Simulation summary

r²SCAN+D3(BJ) run on trigonal Pt2Hf2S3Se5 [#156], pressurized to 8 GPa finished: a = 3.594 Å, c-axis lattice parameter = 20.87 Å, density ρ = 8.809 g/cm³, average nearest-neighbor distance = 2.490 Å, shortest Pt–neighbor distance in the first coordination shell = 2.389 Å, longest Pt bond length in the first coordination shell = 2.467 Å
MACE-MPA-0 (machine-learned potential) run on tetragonal CoRu3MoTi3 [#99] (remark: without LO-TO splitting) finished: highest optical phonon frequency at Γ = 321 cm^-1